DFT results

Within r2SCAN with semicore states, an O atom (bonded to 1 In, 1 Ga and 1 Zn at 1.85 to 2.21 Å) in amorphous InGaZnO4 of low density (5.24 g/cm³) (defect-free, quenched sample 6) (remark: such values missed their lab check; a learned potential made the glass) is found to have a ¹⁷O quadrupolar coupling constant C_Q of 4.89 MHz.